Simulation summary

With r²SCAN, we obtain for Hf3Co2Li3 in P-62m (on the lattice of Hf3Co2Cu3) a D(E) averaged from about 0.2 eV below to about 0.2 eV above E$_F$ of 0.685 states/eV per atom.
Calculations on tetragonal BaNi$_3$Si in P4/nmm (on the lattice of BaAu3Si) with GGA-PBEsol yield a D(E) averaged from about 0.2 eV below to about 0.2 eV above E$_F$ of 1.253 states/eV per atom, a spin polarization ratio near the Fermi energy of -10.51 %, a C11 of 22.18 GPa, a C12 of 26.41 GPa, a C13 of 3.03 GPa and a C33 of -28.54 GPa.
With HSE, we obtain for tetragonal NbAl$_8$ in I4/mmm a D(E) averaged from about 0.2 eV below to about 0.2 eV above E$_F$ of 0.460 states/eV per atom, a C11 of 85.98 GPa, a C12 of 123.9 GPa, a C13 of 75.59 GPa, a C33 of 157.7 GPa and a C44 of 3.35 GPa.
With GGA-PBEsol, we obtain for orthorhombic Hf$_3$B$_4$ in Immm (remark: doubtful: the average over energy may be far from the value at the Fermi level itself, and can even change the other way) a D(E) averaged from about 0.2 eV below to about 0.2 eV above E$_F$ of 0.388 states/eV per atom.
With LDA, we obtain for CaBiSeS in R3m a D(E) averaged from about 0.2 eV below to about 0.2 eV above E$_F$ of 0.575 states/eV per atom and an average band velocity magnitude at E$_F$ of 4.172 10⁵ m/s.
Calculations on rhombohedral CrFe$_5$Pt in R3m with GGA-PBEsol yield a D(E) averaged from about 0.2 eV below to about 0.2 eV above E$_F$ of 1.303 states/eV per atom, a spin polarization ratio near the Fermi energy of -33.36 % and a largest local spin magnetic moment μ$_{spin}$ of 2.695 μ_B.
Calculations on tetragonal CoIn$_6$ in P4/mmm (+2% uniaxial strain along [100], other dimensions held) with r²SCAN yield a D(E) averaged from about 0.2 eV below to about 0.2 eV above E$_F$ of 0.606 states/eV per atom, a strain energy per atom of 2.804 meV/atom and a uniaxial normal stress (compression negative) of 1.800 GPa.
Calculations on CoPtNiSi3 in Pmm2, orthorhombic with LDA yield a D(E) averaged from about 0.2 eV below to about 0.2 eV above E$_F$ of 0.548 states/eV per atom.
With TM, we obtain for orthorhombic TaVMo in Imma (+3.6% shear strain between [010] and [001]) a D(E) averaged from about 0.2 eV below to about 0.2 eV above E$_F$ of 0.470 states/eV per atom.
With SG4, we obtain for ScInPo2 in P-3m1 a D(E) averaged from about 0.2 eV below to about 0.2 eV above E$_F$ of 0.214 states/eV per atom, an average band velocity magnitude at E$_F$ of 5.212 10⁵ m/s, a VRH shear modulus G of 16.85 GPa, a Young's modulus E in the Hill approximation of 43.72 GPa, a C11 of 49.47 GPa and a C12 of 22.95 GPa.
Calculations on B2 lanthanum monoantimonide with r²SCAN yield a D(E) averaged from about 0.2 eV below to about 0.2 eV above E$_F$ of 0.504 states/eV per atom and an average band velocity magnitude at E$_F$ of 3.676 10⁵ m/s.
Calculations on trigonal SnSeTe in P3m1 (on the lattice of PtSeTe) with rev-vdW-DF2 yield a D(E) averaged from about 0.2 eV below to about 0.2 eV above E$_F$ of 0.397 states/eV per atom and an average band velocity magnitude at E$_F$ of 9.625 10⁵ m/s.